monoclinic ZrWO5 [Pm], (001) in-plane biaxial strain of +1% / rev-vdW-DF2 / directional harmonic mean hole mass ⟨1/m_h*⟩⁻¹: 1.893 m0 / ΔE vs. the undeformed cell: 2.524 meV per atom / mean in-plane normal stress in the tension-positive convention: 2.950 GPa
AgBr [F-43m] / DFT-PBE / directional harmonic mean hole mass ⟨1/m_h*⟩⁻¹: 0.581 m0 [measured: AgBr (Fm-3m): hole mass = 1.71 m_e (single crystal, polaron mass; one of two values from band anisotropy, cyclotron resonance)]
cubic BYNO [Fm-3m], (111) in-plane biaxial strain of -1% / LAK (remark: doubtful: the result may have an error that comes from the set-up or the analysis) / directional harmonic mean hole mass ⟨1/m_h*⟩⁻¹: 1.510 m0
tetragonal GeSiS4 [I-4], +3.6% strain applied along the [110] axis / DFT-PBE (remark: doubtful) / directional harmonic mean hole mass ⟨1/m_h*⟩⁻¹: 1.431 m0
orthorhombic TiSnO4 [Pnc2], uniaxial ε_[010] = -2.4%, ε_⊥ = 0 / DFT-PBEsol / directional harmonic mean hole mass ⟨1/m_h*⟩⁻¹: 1.554 m0 / ΔE vs. the undeformed cell: 5.553 meV per atom / axial stress under uniaxial loading (tensile positive): -6.627 GPa
tetragonal strontium oxide [P4/nmm] / PBE+D3(BJ) (remark: doubtful) / directional harmonic mean hole mass ⟨1/m_h*⟩⁻¹: 1.465 m0
cubic titanium dioxide [Fd-3m], (110) in-plane biaxial strain of -2.25% / GFN1-xTB (tight binding) (remark: doubtful) / directional harmonic mean hole mass ⟨1/m_h*⟩⁻¹: 2.237 m0 [measured: unstrained TiO2 (anatase, I41/amd): hole mass = 0.8 m_e (298 K)]
Ba2TiSnO6 [P4mm], -0.5% biaxial strain in the (001) plane / DFT-PBE (remark: doubtful) / directional harmonic mean hole mass ⟨1/m_h*⟩⁻¹: 1.135 m0